Computed values

CeAgIBr4 (C2/m)
functional: r²SCAN+rVV10
mean net atomic charge of Ag from Bader analysis: 0.58 e
mean net atomic charge of Ce from Bader analysis: 1.98 e
mean net atomic charge of I from Bader analysis: -0.45 e
mean net atomic charge of Br from Bader analysis: -0.53 e

Lu<sub>5</sub>Tl<sub>3</sub> intermetallic (No. 193)
functional: DFT-r2SCAN
mean net atomic charge of Lu from Bader analysis: 1.30 e
mean net atomic charge of Tl from Bader analysis: -2.16 e

yttrium cobalt arsenide YCo<sub>2</sub>As<sub>2</sub> (No. 139)
functional: DFT-r2SCAN
Drude plasma frequency: 4.22 eV
RMS Fermi velocity: 5.77 ×10⁵ m/s
ρ<sub>0</sub> × λ: 16.4 ×10⁻¹⁶ Ω m²
smallest principal plasma frequency: 3.75 eV
maximum plasma frequency: 5.02 eV
ρ × λ (best axis): 11.7 ×10⁻¹⁶ Ω m²

C<sub>24</sub>H<sub>27</sub>N<sub>3</sub>O<sub>8</sub>SZn (No. 1)
functional: r²SCAN+rVV10
elastic constant C<sub>11</sub>: 26.6 GPa
elastic constant C<sub>12</sub>: 14.5 GPa
elastic constant C<sub>13</sub>: 10.3 GPa
elastic constant C<sub>22</sub>: 31.0 GPa
elastic constant C<sub>23</sub>: 27.4 GPa
elastic constant C<sub>33</sub>: 44.8 GPa

rubidium barium dysprosium bromide RbBaDyBr<sub>6</sub> (No. 163)
functional: r²SCAN+rVV10
effective mass of electrons: 3.10 mₑ

LaAgAu<sub>4</sub> intermetallic (No. 216)
functional: DFT-r2SCAN
ratio of absorption cross-section to particle volume for a small sphere suspended in water at wavelengths of 400 to 700 nm: 22 μm²/μm³
ratio of absorption cross-section to particle volume for a small sphere suspended in water at wavelengths of 700 to 1350 nm: 6.2 μm²/μm³

C24H20Cd2Cl2N12O2 (P-1)
functional: r²SCAN+rVV10 shifted to the HSE06 gap
principal refractive index at 589 nm (53° from a): 1.64
principal refractive index at 589 nm (39° from a): 1.99
index of refraction at 589 nm for light polarized 26° from the c-axis: 2.14

Rb2LiMnH6 (P-3m1)
functional: DFT-HSE06
calculated direct band gap: 2.91 eV

Ti<sub>2</sub>SiSb<sub>3</sub> (No. 115)
functional: DFT-r2SCAN
mean net atomic charge of Ti from Bader analysis: 1.27 e
mean net atomic charge of Si from Bader analysis: -0.52 e
mean net atomic charge of Sb from Bader analysis: -0.67 e

C<sub>15</sub>H<sub>12</sub>S<sub>4</sub> (No. 18)
functional: r²SCAN+rVV10
effective mass of electrons: 5.40 mₑ

niobium iridium boride Nb<sub>2</sub>IrB<sub>2</sub> (No. 71)
functional: DFT-r2SCAN
elastic constant C<sub>11</sub>: 459 GPa
elastic constant C<sub>12</sub>: 222 GPa
elastic constant C<sub>13</sub>: 204 GPa
elastic constant C<sub>22</sub>: 537 GPa
elastic constant C<sub>23</sub>: 152 GPa
elastic constant C<sub>33</sub>: 495 GPa

FeTeSe (No. 31)
functional: DFT-r2SCAN
orbital-resolved DOS at E<sub>F</sub> for Fe 3d (eV⁻¹ per Fe atom): 0.46
orbital-resolved DOS at E<sub>F</sub> for Te 5s (eV⁻¹ per Te atom): 0.006
orbital-resolved DOS at E<sub>F</sub> for Te 5p (eV⁻¹ per Te atom): 0.24
orbital-resolved DOS at E<sub>F</sub> for Se 4p (eV⁻¹ per Se atom): 0.12

Sc<sub>2</sub>Pd<sub>5</sub>Au<sub>5</sub> intermetallic (No. 12)
functional: DFT-r2SCAN
ratio of absorption cross-section to particle volume for a small sphere suspended in water at wavelengths of 400 to 700 nm: 13 μm²/μm³
ratio of absorption cross-section to particle volume for a small sphere suspended in water at wavelengths of 700 to 1350 nm: 5.4 μm²/μm³

Ti5NbZn4 (P4/mmm)
functional: DFT-r2SCAN
log-log slope of magnetic moment versus volume: 4.51
bulk modulus of elasticity: 113 GPa

potassium scandium chromium sulfide K<sub>3</sub>ScCr<sub>2</sub>S<sub>6</sub> (No. 12)
functional: DFT-HSE06
calculated band gap E<sub>g</sub>: 2.6 eV

Ba3ZnIrO6 (C2/c, monoclinic)
functional: DFT-HSE06
magnitude of the largest Ir magnetic moment within atomic spheres: 0.51 μ_B

Y3Au2Al4 (C2/m)
functional: DFT-r2SCAN
elastic constant C<sub>11</sub>: 162 GPa
elastic constant C<sub>12</sub>: 61.4 GPa
elastic constant C<sub>13</sub>: 40.3 GPa
elastic constant C<sub>22</sub>: 186 GPa
elastic constant C<sub>23</sub>: 57.1 GPa
elastic constant C<sub>33</sub>: 157 GPa

KPdInCl6 (P312)
functional: r²SCAN+rVV10
magnetization M: 0.0 μB/atom

OsOCl<sub>2</sub> (No. 71)
functional: r²SCAN+rVV10 shifted to the HSE06 gap
direct optical absorption onset E<sub>onset</sub> at 10 μm⁻¹: 1.92 eV
ideal solar cell efficiency for a 0.5 μm thick absorber with direct absorption only: 24.5 %

yttrium rhodium silicide Y<sub>2</sub>RhSi<sub>3</sub> (No. 194)
functional: DFT-r2SCAN
Drude plasma frequency: 2.79 eV
RMS Fermi velocity: 4.67 ×10⁵ m/s
ρ<sub>0</sub> × λ: 31.7 ×10⁻¹⁶ Ω m²
smallest principal plasma frequency: 2.78 eV
maximum plasma frequency: 2.81 eV
ρ × λ (best axis): 28.0 ×10⁻¹⁶ Ω m²

C16H17ClN2O4 (P-1)
functional: r²SCAN+rVV10
electron occupation of the 2p subshell per carbon atom: 2.7
carbon 2p band centre (filled states only, valence band top at zero): -5.17 eV
electron occupation of the 1s subshell per hydrogen atom: 0.7
hydrogen 1s band centre (filled states only, valence band top at zero): -5.54 eV
electron occupation of the 2p subshell per oxygen atom: 4.4
oxygen 2p band centre (filled states only, valence band top at zero): -4.30 eV

Hf<sub>2</sub>Ni<sub>3</sub>PdAl<sub>2</sub> intermetallic (No. 156)
functional: DFT-r2SCAN
remark: metallic, and in good metals electrons carry most of the heat
bulk-to-shear modulus ratio: 2.49
compressional wave velocity: 5.16 km/s
transverse wave speed c<sub>T</sub>: 2.64 km/s
average speed of sound: 2.95 km/s
Debye characteristic temperature: 357 K
minimum lattice thermal conductivity: 0.96 W/(m·K)

Y<sub>2</sub>Ni<sub>2</sub>Ga intermetallic (No. 65)
functional: DFT-r2SCAN
electron occupation of the 4p subshell per gallium atom: 2.3
Ga 4p-band center vs. E<sub>F</sub> (occupied states): -2.01 eV

scandium hafnium antimonide Sc<sub>2</sub>HfSb<sub>3</sub> (No. 139)
functional: r²SCAN+rVV10
elastic constant C<sub>11</sub>: 143 GPa
elastic constant C<sub>12</sub>: 82.5 GPa
elastic constant C<sub>13</sub>: 24.7 GPa
elastic constant C<sub>33</sub>: 200 GPa
elastic constant C<sub>44</sub>: 31.5 GPa
elastic constant C<sub>66</sub>: 87.3 GPa